Calculated properties

| Crystal | Space group | Case | Functional | ρ_0 [μΩ-cm] | Residual electrical resistivity normalized by defect concentration [μΩ cm per % of sites] |
|---|---|---|---|---|---|
| tetragonal CuAl2 (copper dialuminide) | I4/mcm | hafnium atoms randomly occupying aluminum lattice sites, 18% of Al sites, equivalent to 11.9 per 100 total lattice sites, no thermal vibrations, isotropic average | LDA + Kubo-Greenwood on PBEsol geometries | 97.1 | 8.2 |
| cubic Al (aluminum) | Fm-3m | tantalum atoms randomly occupying aluminum lattice sites, 2.9 defects per 100 lattice sites, static lattice, directionally averaged | r2SCAN + Kubo-Greenwood on PBEsol geometries | 17.6 | 6.1 |